{"compound": "orthorhombic BiTiS3", "space_group": "Pnma, #62", "method": "r2SCAN+rVV10", "formation energy per atom [eV/atom]": -1.03}
{"compound": "monoclinic CuClF10", "space_group": "P2_1/c, #14", "method": "r2SCAN meta-GGA", "r2SCAN band gap without spin-orbit coupling [eV]": 0.41}
{"compound": "cubic HfB12", "space_group": "Fm-3m, #225", "method": "r2SCAN meta-GGA", "elastic constant C11 [GPa]": 444, "elastic constant C12 [GPa]": 141, "elastic constant C44 [GPa]": 266}
{"compound": "monoclinic Sr2NiAs2", "space_group": "C2/m, #12", "method": "HSE06 hybrid DFT", "calculated band gap [eV]": 0.00}
{"compound": "orthorhombic LiEu2Ge3", "space_group": "Pnnm, #58", "method": "r2SCAN meta-GGA", "average interband ε₂ between 800 and 2500 nm": 15}
{"compound": "Cs3SbTe4", "space_group": "I-43m", "method": "r2SCAN+rVV10 shifted to the HSE06 gap", "direct absorption coefficient at 589 nm [per μm]": 2.0, "ideal solar cell efficiency for a 0.5 μm thick absorber with direct absorption only [%]": 16.7}
{"compound": "hexagonal ordered Cs0.5Rb0.5GdTe2", "space_group": "P-6m2, #187", "method": "r2SCAN+rVV10", "mean Gd spin magnetic moment including the spin polarization it induces [Bohr magnetons]": 7}
{"compound": "Mg3ZnV8O16", "space_group": "C2", "method": "r2SCAN+U", "bulk modulus B_0 [GPa]": 179}
{"compound": "cubic NiRh7", "space_group": "Fm-3m, #225", "method": "r2SCAN meta-GGA", "μ_Ni [Bohr magnetons]": 1.15}
{"compound": "orthorhombic Nb2Pt3S8", "space_group": "Pbam, #55", "method": "r2SCAN meta-GGA", "average Bader charge of Pt [e]": 0.20, "average Bader charge of Nb [e]": 1.90, "average Bader charge of S [e]": -0.55}
{"compound": "monoclinic ordered Cs0.25Rb0.25K0.5I", "space_group": "P2/m, #10", "method": "r2SCAN shifted to the HSE06 gap + SOC", "RI (long-wavelength limit)": 1.71, "high-frequency dielectric constant ε_∞": 2.94, "n(589 nm)": 1.75, "double refraction at long wavelengths": 0.003, "refractive-index anisotropy at 589 nm": 0.004, "V_d": 26}
{"compound": "monoclinic CrSbF10", "space_group": "P2_1/c, #14", "method": "r2SCAN+U+rVV10", "effective density of states in the valence band at 300 K [cm⁻³]": 1.2e+21, "E(VB) − E(VB−1) in the spin channel of the valence-band maximum [eV]": 0.00, "E_VBM − E_VBM(opposite spin) [eV]": 0.55}
{"compound": "trigonal Ca9Sn3N2", "space_group": "P-3m1, #164", "method": "HSE06 hybrid DFT", "calculated band gap [eV]": 0.00}
{"compound": "monoclinic C8H22I4N2Pb", "space_group": "P2_1/c, #14", "method": "r2SCAN shifted to the HSE06 gap + SOC", "RI (long-wavelength limit)": 1.97, "high-frequency dielectric constant ε_∞": 3.89, "n(589 nm)": 2.19, "double refraction at long wavelengths": 0.063, "refractive-index anisotropy at 589 nm": 0.176, "E_onset (direct absorption, α = 1/μm) [eV]": 2.07}
{"compound": "rhombohedral MgFe2PdO6", "space_group": "R3, #146", "method": "r2SCAN+U", "formation energy relative to the convex hull [meV/atom]": 34, "D_calc [g/cm3]": 5.45}
{"compound": "BaLaO2I", "space_group": "P21/m", "method": "r2SCAN+rVV10", "oxygen 2p occupation number per atom": 5.0, "occupied O 2p band center relative to the valence band maximum [eV]": -0.92, "iodine 5p occupation number per atom": 5.5, "occupied I 5p band center relative to the valence band maximum [eV]": -1.65}
{"compound": "Au3ZrTe4", "space_group": "P-43m", "method": "r2SCAN+rVV10", "electronic density of states N(E_F) with SO coupling [per eV per atom]": 0.48}
{"compound": "La2Ni2Ga3Sn", "space_group": "Cmmm", "method": "r2SCAN meta-GGA", "tin 5p occupation number per atom": 2.8, "mean energy of the filled tin 5p states measured from the Fermi level [eV]": -3.23}
{"compound": "CsEuTaS4", "space_group": "P21/m", "method": "r2SCAN+rVV10", "unsigned quadrupole coupling constant (QCC) of Eu [MHz]": 189, "highest NQR transition frequency for Eu [MHz]": 53.5, "V_zz(Ta) [×10²¹ V/m²]": -11.6, "η_Q(Ta)": 0.55, "unsigned quadrupole coupling constant (QCC) of Ta [MHz]": 891, "highest NQR transition frequency for Ta [MHz]": 185}
{"compound": "tetragonal Mn3Pd5", "space_group": "P4/mmm, #123", "method": "r2SCAN meta-GGA", "minimum Mn–Pd interatomic distance [Å]": 2.66}
{"compound": "tetragonal Hf4GeP", "space_group": "P4/mcc, #124", "method": "r2SCAN meta-GGA", "elastic constant C11 [GPa]": 286, "elastic constant C12 [GPa]": 86.9, "elastic constant C13 [GPa]": 84.6, "elastic constant C33 [GPa]": 254, "elastic constant C44 [GPa]": 122, "elastic constant C66 [GPa]": 97.0}
{"compound": "tetragonal ordered Hf0.5Ti0.5Au2", "space_group": "P4/mmm, #123", "method": "r2SCAN meta-GGA", "average Bader charge of Hf [e]": 1.88, "average Bader charge of Ti [e]": 1.54, "average Bader charge of Au [e]": -0.86}
{"compound": "monoclinic C4H2CuN2O2", "space_group": "C2/c, #15", "method": "r2SCAN+rVV10 shifted to the HSE06 gap", "E_onset (direct absorption, α = 1/μm) [eV]": 3.78, "calculated excess of the optical onset over the energy gap [eV]": 0.01, "E_onset (direct absorption, α = 10/μm) [eV]": 3.78, "direct absorption coefficient at 589 nm [per μm]": 0.00, "ideal solar cell efficiency for a 0.5 μm thick absorber with direct absorption only [%]": 0.3}
{"compound": "monoclinic ordered La3BiTe1.5Se0.5", "space_group": "C2/m, #12", "method": "r2SCAN+rVV10", "mean energy of the filled bismuth 6p states measured from the Fermi level [eV]": -2.40, "tellurium 5s occupation number per atom": 1.6, "mean energy of the filled tellurium 5s states measured from the Fermi level [eV]": -12.16, "tellurium 5p occupation number per atom": 4.4, "mean energy of the filled tellurium 5p states measured from the Fermi level [eV]": -3.91, "selenium 4p occupation number per atom": 4.5}
{"compound": "monoclinic Ba2CaCuMo2F14", "space_group": "C2/c, #15", "method": "r2SCAN+U", "minimum Cu–F interatomic distance [Å]": 1.88, "minimum Mo–F interatomic distance [Å]": 2.03, "minimum Ca–F interatomic distance [Å]": 2.30, "minimum Ba–F interatomic distance [Å]": 2.63}
{"compound": "monoclinic Y3ZnTe", "space_group": "C2/m, #12", "method": "r2SCAN+rVV10", "elastic constant C44 [GPa]": 30.7, "elastic constant C55 [GPa]": 24.5, "elastic constant C66 [GPa]": 60.9, "elastic constant C15 [GPa]": -1.2, "elastic constant C25 [GPa]": 3.6, "elastic constant C35 [GPa]": -0.8}
{"compound": "monoclinic Cu2ZnSiSe2S2", "space_group": "C2, #5", "method": "r2SCAN meta-GGA", "average Bader volume of Cu [Å3]": 14.2, "average Bader volume of Zn [Å3]": 13.9, "average Bader volume of Si [Å3]": 7.6, "average Bader volume of Se [Å3]": 28.1, "average Bader volume of S [Å3]": 24.6}
{"compound": "hexagonal Ti6MnSb2", "space_group": "P-62m, #189", "method": "r2SCAN meta-GGA", "mean Mn spin magnetic moment including the spin polarization it induces [Bohr magnetons]": 2.53}
{"compound": "hexagonal UFe3B2", "space_group": "P6/mmm, #191", "method": "r2SCAN meta-GGA", "bare Drude plasma energy [eV]": 4.12, "unscreened plasma energy (minimum over polarisation directions) [eV]": 3.20, "lowest plasmon energy [eV]": 14.23, "−ε_1/ε_2 at 633 nm": 0.03, "α_s (opaque sample) [%]": 41, "fraction of daylight transmitted by a 10-nm-thick film [%]": 20}
{"compound": "YNi3CuAl", "space_group": "P2/m", "method": "r2SCAN meta-GGA", "elastic constant C46 [GPa]": 10.0}
{"compound": "rhombohedral CsGd(SO4)2", "space_group": "R32, #155", "method": "r2SCAN shifted to the HSE06 gap", "E_onset (direct absorption, α = 1/μm) [eV]": 7.42, "calculated excess of the optical onset over the energy gap [eV]": 0.17, "E_onset (direct absorption, α = 10/μm) [eV]": 9.17, "direct absorption coefficient at 589 nm [per μm]": 0.00, "ideal solar cell efficiency for a 0.5 μm thick absorber with direct absorption only [%]": 0.0}
{"compound": "orthorhombic Zr2Zn3In3", "space_group": "Pmmm, #47", "method": "r2SCAN meta-GGA", "zirconium 4d occupation number per atom": 3.6, "mean energy of the filled zirconium 4d states measured from the Fermi level [eV]": -1.91, "zinc 3d occupation number per atom": 10, "mean energy of the filled zinc 3d states measured from the Fermi level [eV]": -7.43, "indium 5s occupation number per atom": 1.2, "mean energy of the filled indium 5s states measured from the Fermi level [eV]": -6.22}